Calculated properties

| Compound | Symmetry | Functional | K_0 [GPa] |
|---|---|---|---|
| tetragonal Ta2MoN2 | I4/mmm, no. 139 | r2SCAN | 332 |
| monoclinic As2TeSe6 | C2/m, no. 12 | r2SCAN+rVV10 | 38 |